compound, space group, case, theory, remark, result
cubic In₂O₃, -, "Cd substituting for In, charge -1, on the In site with 6 O at 2.13 to 2.23 Å, atom: O with 3 In at 2.11 to 2.17 Å and 1 Cd at 2.35 Å, 2.3 Å from the defect", DFT (r2SCAN), -, Bader charge of O (ground state) -1.28 e; change in the Bader charge of O (from the perfect crystal) 0.01 e
an isolated pair of neutral Cr and Ag atoms, -, "lowest electronic state found, head-on collision, by centre-of-mass energy", scalar-relativistic Hartree-Fock, not checked against measurements, distance of closest approach (at 1000 eV) 0.604 Å; distance of closest approach (at 3000 eV) 0.4216 Å
isolated system of one neutral phosphorus atom and one neutral yttrium atom, -, "lowest electronic state found, relative to the separate atoms", scalar-relativistic MP2, not checked against measurements, interaction energy (2.2 Å apart) -3.156 eV
amorphous 1:3:2 indium-gallium-zinc oxide, -, "O atom (neighbours Ga at 1.87 Å (which has 5 O), Zn at 1.96 Å (4 O), In at 2.11 Å (5 O); H at 2.25 Å; 2.25 Å from the defect) at interstitial H (charge 0; as H on metal; nearest metals Zn at 1.9 Å, In at 2.2 Å, Ga at 2.2 Å, Ga at 3.1 Å and Ga at 3.3 Å)", DFT (r2SCAN), a learned potential made the glass; the structure isn't a minimum in HSE06; this form is never the stable one in HSE06, isotropic ¹⁷O hyperfine coupling -35.0 MHz; principal ¹⁷O hyperfine value (smallest in size) -5.0 MHz; principal ¹⁷O hyperfine value (middle in size) -6.0 MHz; principal ¹⁷O hyperfine value (largest in size) -95.0 MHz
gas-phase reaction Ge(dmamp)2 + NH3 → Ge(NH2)(dmamp) + Hdmamp, -, dmamp: 1-dimethylamino-2-methyl-2-propoxo, PBE0-D3(BJ), not checked against measurements; the barrier from the reactants' complex may be much higher, "activation enthalpy at 298 K (one step, from separated reactants) 79.0 kJ/mol; activation entropy at 298 K and 1 bar (one step, from separated reactants) -141 J/(mol K)"
gaseous ZnMe(OAc), -, -, PBE0-D3(BJ), -, dipole moment 0.74 D; HOMO energy -7.98 eV; calculated HOMO-LUMO gap 7.54 eV; zero-point energy 227.3 kJ/mol; standard entropy at 298 K 392 J/(mol K); harmonic wavenumber of the strongest infrared band 1592 cm-1
amorphous Si3N4 with 4.3 NH2 and 4.3 NH per nm², -, "reaction C2F3O2* + H* → CHF3 + CO2* at a full inhibitor layer of CF3COOH (bound by CF3COOH + NH2* → C2O2F3* + NH3; 3.4 per nm²), 1.16 nm² cell", transition-state theory on HSE06-D3(BJ)//r2SCAN+rVV10, r2SCAN+rVV10 missed its lab check on layers' densities and losses; its edge-sharing tetrahedra may be unusually reactive; one patch of a glass that a learned potential made; the slab has a lower form, Arrhenius activation energy of the forward reaction (250 °C) 3.01 eV; log10 of the rate constant of the forward reaction in s⁻¹ (250 °C) -15.3; log10 of the reverse rate constant in s⁻¹ (250 °C) -19.6; Arrhenius activation energy of desorption of the gaseous product (250 °C) 0.26 eV; log10 of the rate constant of desorption of the gaseous product in s⁻¹ (250 °C) 12.9
B2 RhAl, #221, "averaged over orientations, single crystal with fully diffuse surfaces", PBEsol + a Boltzmann size-effect model, not checked against measurements; its bulk resistivity comes from a calculation that missed its lab check, square-wire resistivity at 295 K (5 nm wide) 38.5 μΩ cm; square-wire resistivity at 295 K (10 nm wide) 22.2 μΩ cm; square-wire resistivity at 295 K (20 nm wide) 13.7 μΩ cm; square-wire resistivity at 295 K (50 nm wide) 8.19 μΩ cm
"Al-terminated θ-CuAl2(110) with 8.0 H atoms per nm², deposited at random and annealed", -, "mean of 2 samples, cut with its top layer 1.35 Å above the next (Al) layer, termination variant 1, 163 Å² surface cell", r2SCAN + Boltzmann transport, this method missed its lab check on pure metals, "diffuseness 1 - p of electron scattering (share of drift momentum lost, 0 if specular) 0.806; added resistivity times thickness per surface of a thick film (averaged over current directions) 10.55 μΩ cm nm; added resistivity times thickness per surface of a thick film (current along [001]) 9.74 μΩ cm nm; added resistivity times thickness per surface of a thick film (current along [1-10]) 11.36 μΩ cm nm"
aqueous equilibrium [VO3(OH)]²⁻ ⇌ [VO4]³⁻ + H⁺, -, -, ωB97M-V/SMD//B3LYP-D4 with 12 explicit outer waters, this method missed its lab check; the method's mean absolute error on like measurements is 1.6 log units, pKa at 25 °C 14.2; standard Gibbs energy of reaction at 25 °C 80.9 kJ/mol
isolated system of one neutral krypton atom and one neutral cesium atom, -, "lowest electronic state found, positive if the Cs end is positive", scalar-relativistic r2SCAN, -, dipole moment (0.3 Å apart) -3.42 D; dipole moment (0.35 Å apart) -3.77 D; dipole moment (0.4 Å apart) -2.80 D; dipole moment (0.45 Å apart) 0.23 D; dipole moment (0.5 Å apart) -0.40 D; dipole moment (0.6 Å apart) -1.00 D
splitting of a free NFBr molecule into neutral NF and Br fragments, -, -, ωB97M-V//ωB97X-D3(BJ), not checked against measurements, bond dissociation energy at 0 K 1.41 eV
amorphous TiO2 with 4.1 OH per nm², -, "tetrakis(dimethylamido)hafnium adsorbed on a full inhibitor layer of butanethiol (bound by BuSH + OH* → C4H9S* + H2O; 2.7 per nm²), less one molecule per cell,, 1.46 nm² cell, gas at 10 Pa", transition-state theory on rev-vdW-DF2//r2SCAN+rVV10, not checked against measurements; one patch of a glass that a learned potential made; with estimated vibrations, "log10 of the equilibrium fractional coverage by the intact molecule, ignoring reactions (250 °C) -3.7"
gas-phase reaction MoCp2Cl2 → MoCp2Cl + Cl, -, -, a collision-limit estimate on r2SCAN-D4//PBE0-D3(BJ) with Lindemann falloff, not checked against measurements, "log10 of an upper bound on the rate constant in s⁻¹ (300 °C, in 100 Pa of N2) -8.9"
vitreous Hf₂Si₂O₅N₂, -, "reaction Hf-O + H2O → Hf-OH + H-O of one molecule with one Hf-O bond, at one 1.89 Å bond picked as typical, with the attacked Hf bonded to 3 O and 2 N, and the leaving O to 1 Si and 1 Hf at an angle of 157° to the bond", r2SCAN on r2SCAN+rVV10 geometries, not checked against measurements; a learned potential made the glass; the search is unsure in glasses with a metal, energy of the molecule beside the bond before it reacts (relative to the free gas and the empty glass) -0.27 eV
amorphous In-Ga-Zn oxide (In:Ga:Zn = 2:1:2), -, "O atom (bonded to 2 In and 2 Zn; 3.28 Å from the defect) at an O vacancy holding one H (charge -1; as H on metal; the missing O was bonded to 2 In and 2 Zn; nearest metals Zn at 2.0 Å, In at 2.1 Å, In at 2.3 Å, Zn at 2.4 Å and Ga at 2.7 Å)", DFT (r2SCAN), "such values missed their lab check; a learned potential made the glass; it may ionize in a larger cell; metals trap two of the electrons, and in HSE06 such forms are almost never as stable as charge +1; the sign means little, as η is near 1", quadrupole coupling C_Q of ¹⁷O -1.12 MHz; field-gradient asymmetry η 0.93